HfSnS3Se (P3m1, No. 156), Se_Sn^× defect, relative to the pure elements, supercell of 24 atoms; rVV10; formation energy E_f: 2.05 eV
RhPt (R-3m, No. 166), V_Rh^× defect, 32-site supercell, μ_Rh at the Rh-rich limit; r2SCAN meta-GGA; formation energy E_f: 1.21 eV
Cd3ZnS3Se (P3m1, No. 156), Se_S^× defect (site 2 of 3), relative to the pure elements, supercell of 32 atoms; DFT (PBE); formation energy E_f: 0.12 eV
NbWTe4 (P-6m2, No. 187), W_Nb^× defect, relative to the pure elements, supercell of 24 atoms; DFT-LDA (remark: doubtful: it includes the strain energy of another functional's geometry); formation energy E_f: 1.26 eV
CdI2-type HfS2, Hf_i^× defect, -3% biaxial (0001) strain, 27-atom supercell, Hf-rich conditions; SCAN (remark: doubtful: it includes the strain energy of another functional's geometry); formation energy E_f: -1.13 eV
Ga2AlAs3 (I-4m2, No. 119), Cu_i^× defect, referenced to the elemental phases, 30 atoms per supercell, biaxial ε_∥ = +1% in (001); DFT (PBEsol) (remark: doubtful: it includes the strain energy of another functional's geometry); formation energy E_f: 1.54 eV
Sc2InN3 (Immm, No. 71), V_N^× defect (site 1 of 2), biaxial ε_∥ = +2.4% in (001) ({110} in cubic indices), 30 atoms/cell, μ_i from the pure elements; DFT (PBEsol); formation energy E_f: 2.73 eV
ZrSi2 (Cmcm, No. 63), B_i^× defect, 30-site supercell, μ_Si at the Si-rich limit; PET-MAD-S 1.6 (machine-learned potential); formation energy E_f: 1.56 eV
W2SSe3 (P3m1, No. 156), V_Se^× defect (site 2 of 3), relative to the pure elements, supercell of 24 atoms; PBE+D3(BJ); formation energy E_f: 3.14 eV
Mg2CdZnTe4 (Cm, No. 8), V_Te^× defect (next to 3 Mg and 1 Zn), relative to the pure elements, supercell of 32 atoms; AM05 (remark: doubtful: it includes the strain energy of another functional's geometry); formation energy E_f: 3.44 eV
WVS4 (P-6m2, No. 187), Li_i^× defect, relative to the pure elements, supercell of 24 atoms; rev-vdW-DF2 (remark: doubtful: the cells may differ in a second way, such as a distortion that only some of them made, so their differences needn't come from the stated change); formation energy E_f: -2.02 eV
InGaN2 (P3m1, No. 156), In_Ga^× defect, relative to the pure elements, supercell of 36 atoms; PET-OMat-S (machine-learned potential); formation energy E_f: 0.86 eV
Pb3ZrTi2O9 (Pm, No. 6), V_Pb^× defect (8-fold site), relative to the pure elements, supercell of 30 atoms; DFT-LDA (remark: doubtful: it includes the strain energy of another functional's geometry); formation energy E_f: 4.02 eV
2H-SiC (P63mc), neutral Si vacancy, 48-atom cell, C-rich; DFT (PBEsol); formation energy E_f: 7.73 eV
Al4PAs2Sb (P3m1, No. 156), V_Al^× defect (next to 4 As), relative to the pure elements, supercell of 32 atoms; PBE+D3(BJ) (remark: doubtful: it includes the strain energy of another functional's geometry); formation energy E_f: 3.29 eV
GeSi5N8 (Pm, No. 6), V_Si^× defect (site 3 of 5), relative to the pure elements, supercell of 28 atoms; MACE-MPA-0 (machine-learned potential); formation energy E_f: 10.21 eV
In2GaSbAs2 (P3m1, No. 156), In_i^× defect, relative to the pure elements, supercell of 24 atoms; MACE-MPA-0 (machine-learned potential); formation energy E_f: 1.68 eV
Ge7Si5 (P3m1, No. 156), V_Ge^× defect (site 2 of 7), 48-site supercell, μ_Ge at the Ge-rich limit; WC (remark: doubtful: it includes the strain energy of another functional's geometry); formation energy E_f: 2.83 eV
Sn2GeSe6 (C2/m), neutral Ge-on-Se antisite (next to 1 Ge and 2 Sn), 27-atom cell, from the pure elements; PBE+D3(BJ); formation energy E_f: 0.34 eV
ReO3-type MoO3 (Pm-3m, No. 221), Mo_i^× defect, 32-site supercell, μ_O at the O-rich limit; DFT (PBEsol) (remark: doubtful); formation energy E_f: 8.25 eV
graphite (C) (P63/mmc, No. 194), V_C^× defect (site 2 of 2), relative to the pure elements, supercell of 36 atoms; rVV10; formation energy E_f: 7.63 eV
SnSi4Ge5 (Cm, No. 8), V_Ge^× defect (site 2 of 5), relative to the pure elements, supercell of 30 atoms; rev-vdW-DF2 (remark: doubtful: it includes the strain energy of another functional's geometry); formation energy E_f: 1.90 eV
ZnSiO3 (R32, No. 155), V_O^× defect (4-fold site), relative to the pure elements, supercell of 40 atoms; MACE-MPA-0 (machine-learned potential); formation energy E_f: 4.57 eV
Zr3O (P6322, No. 182), C_i^× defect, 24-site supercell, μ_O at the O-rich limit; DFT (PBE); formation energy E_f: -1.71 eV